Calculated properties

With HSE06 ΔSCF on r2SCAN geometries, we obtain for a Ga_Zn-N_O pair in Ga1 In1 O4 Zn1 (P2/m) (Ga and Zn ordered in rows, charge 0, on the O site with 2 Ga at 1.89 to 1.90 Å and 2 Zn at 1.99 to 2.34 Å, atom: Ga with 4 O at 1.90 to 2.00 Å and 1 N at 2.00 Å, part of the defect) (remark: such values missed their lab check, which had only other elements) a Ga 2p core-electron binding energy shift (ΔCEBE) relative to the pristine lattice of -0.30 eV.